Computed values

crystal & space group & system & method & calculated widest gap near the Fermi level [eV] & calculated gap between filled and empty levels [eV] \\
\hline
ordered Mg₀.₅Hg₀.₂₅Zn₀.₂₅Te & Pm & neutral missing tellurium atom (v_Te) (next to 1 Hg and 3 Mg), calculated in a cell of 32 atoms & r²SCAN-L & 1.264 & 1.264 \\